Calculated properties

| crystal | symmetry | functional | result |
|---|---|---|---|
| Nb2CuS4 | P3m1 | r²SCAN+rVV10 | mean Bader basin volume (Cu) 12.7 Å³; mean Bader basin volume (Nb) 13.0 Å³; mean Bader basin volume (S) 21.4 Å³ |
| Cs2Fe(SO4)2·6H2O | P21/c | r²SCAN+U | electrons per atom (filled shells, Cs 5p) 6.0; band centre from the valence band top (filled shells, Cs 5p) -7.63 eV; electrons per atom (filled shells, Fe 3d) 6.2; band centre from the valence band top (filled shells, Fe 3d) -3.11 eV; electrons per atom (filled shells, H 1s) 0.4; band centre from the valence band top (filled shells, H 1s) -8.83 eV |
| wolframite-type TaScO4 | P2/c | r2SCAN | electron density of states mass 6.6 m_e; effective density of conduction states at 300 K 4.2e+20 per cm³; distance to the next conduction band 0.00 eV; hole mass 3.5 m_e; hole density of states mass 6.2 m_e; effective density of valence states at 300 K 3.9e+20 per cm³ |
| Ba2BN2H | Pnma | r2SCAN | volume 20 Å³/atom |
| C13H14AgClN2O4S2 | P-1 | r²SCAN+rVV10 | energy above hull 455 meV/atom; cohesive energy 4.49 eV/atom; density 2.02 g/cm³ |
| AuY5 | C2/m | r2SCAN | magnetic moment 0.3 μB/atom |
| Am2CaRa3O9 | P-3m1 | r2SCAN | electron mass (in the ab plane) 18 m_e |
| Ni3S4 | Fd-3m | r2SCAN | interband ε2 (0.5 eV) 49; interband ε2 (0.75 eV) 26; interband ε2 (1 eV) 35; interband ε2 (1.25 eV) 30; interband ε2 (1.5 eV) 28; interband ε2 (2 eV) 17 |
| C14H15ClO2 | P21 | r²SCAN+rVV10 | electron density of states mass 8.2 m_e; effective density of conduction states at 300 K 5.9e+20 per cm³; distance to the next conduction band 0.00 eV; hole mass 13 m_e; hole density of states mass 12 m_e; effective density of valence states at 300 K 1.1e+21 per cm³ |
| WFrCl6 | C2/c | r²SCAN+U+rVV10 | energy above hull 0.0 meV/atom; density 4.48 g/cm³ |
| Ru2TiHf | Fm-3m | r2SCAN | electrons per atom (filled shells, Hf 5d) 2.9; band centre from the Fermi level (filled shells, Hf 5d) -3.22 eV; electrons per atom (filled shells, Ti 3d) 2.7; band centre from the Fermi level (filled shells, Ti 3d) -2.68 eV; electrons per atom (filled shells, Ru 4d) 7.4; band centre from the Fermi level (filled shells, Ru 4d) -3.01 eV |
| Ga2HgBr8 | C2/c | r²SCAN+rVV10 | field gradient Vzz (Ga) -4.28 ×10²¹ V/m²; field gradient's asymmetry (Ga) 0.57; quadrupole coupling size (Ga) 17.7 MHz; highest NQR line (Ga) 9.32 MHz |
| C10H16N2O8 | P-1 | r²SCAN+rVV10 shifted to the HSE06 gap | onset of direct absorption at 1 per μm 4.61 eV; calculated onset above band gap 0.18 eV; onset of direct absorption at 10 per μm 5.01 eV; direct absorption at 589 nm 0.00 per μm; efficiency of an ideal solar cell 0.5 μm thick by direct absorption 0.0 % |
| Fe6ZrGe6 | P6/mmm | r2SCAN | wavelength (dip in reflectance) 460 nm; reflectance (dip in reflectance) 47 % |
| Nb2Se3 | C2/m | r²SCAN+rVV10 | interband ε2 (0.5 eV) 22; interband ε2 (0.75 eV) 30; interband ε2 (1 eV) 14; interband ε2 (1.25 eV) 8.1; interband ε2 (1.5 eV) 12; interband ε2 (2 eV) 12 |
| Ag3PdLa2 | Pmm2 | r2SCAN | nearest neighbours (Ag–Ag) 2.72 Å; nearest neighbours (Pd–Ag) 2.74 Å; nearest neighbours (La–Pd) 3.11 Å; nearest neighbours (La–Ag) 3.19 Å |